At the PET-OMat-S (machine-learned potential) level, intermetallic Pt4PdNi5 (P4/mmm) shows a minimum optical phonon frequency ω_min at the Γ point (imaginary modes negative) of 45.26 cm⁻¹.
At the PBEsol+SOC level, RuCoPtPd (Pmmm) (on the lattice of FeCoPtPd) shows a net magnetization of 0.5 μB per atom.